hydrogen interstitial (H_i) in amorphous In-La oxide with In:La = 5:1, q = -1, hydroxyl site: O coordinated by In (2.09 Å), In (2.19 Å), In (2.29 Å), next O 1.78 Å away from H / r²SCAN (remark: a learned potential made the glass; this method's wavenumbers just missed their lab check) / harmonic O–H stretch wavenumber: 3328 cm^-1 / O–H distance: 0.985 Å / Bader charge of H: 0.59 e
hydrogen interstitial (H_i) in amorphous In-Ge oxide with In:Ge = 5:1, q = -1, hydroxyl site: O coordinated by In (2.12 Å), In (2.16 Å), In (2.48 Å), next O 1.68 Å away from H / r²SCAN (remark: a learned potential made the glass; this method's wavenumbers just missed their lab check) / harmonic O–H stretch wavenumber: 3182 cm^-1 / O–H distance: 0.991 Å / Bader charge of H: 0.61 e